Calculated properties

Crystal & Space group & Case & Functional & Remark & Result \\
\hline
Cu & Fm$\bar{3}$m & [100] compression with full transverse and shear relaxation & r2SCAN & - & smallest copper–copper separation at maximum stress between atoms that were neighbours at zero strain 2.48 angstrom; longest Cu–Cu bond length at peak stress (bonds as defined in the unstrained crystal) 2.64 angstrom \\
copper substituted on the Al sublattice at the symmetric (101)[010] tilt grain boundary in θ-CuAl$_2$ & - & 4.34 solutes per nm² of boundary & r2SCAN & a lower structure of the clean boundary exists & shortest copper-copper distance 2.42 angstrom; shortest copper-aluminum distance 2.44 angstrom; Cu solute Bader net charge -1.47 e; grain boundary expansion relative to the clean boundary, measured along the boundary normal -0.09 angstrom \\